KOsOCl<sub>4</sub>, cesium incorporated on the potassium sublattice (CsK) in a sheet, 1/4 substitution by mBEEF → WF 7.09 eV
MgIrRhAl (F-43m), (110)-oriented surface, thickness t = 6.4 Å by DFT (LDA) → WF 4.79 eV
AuCu<sub>2</sub>Zn (I-4m2), (100)-oriented surface, thickness t = 7.5 Å by HSEsol → WF 4.50 eV
Hf<sub>6</sub>ZnSn<sub>2</sub>, (10-10) film, approximately 13 Å thick, indexed in the ordered unit cell, with Sb on the outermost Sn sites by DFT-HSE06 → WF 3.88 eV